First-principles data

formula & space group & theory & E_mix (ref. Mg2Cd3Se2Te3 and Mg2Cd3S2Te3, both I-4m2) [meV atom⁻¹] \\
\hline
monoclinic Mg4Cd6SeS3Te6 & C2, monoclinic & HSE06 & 0.523 \\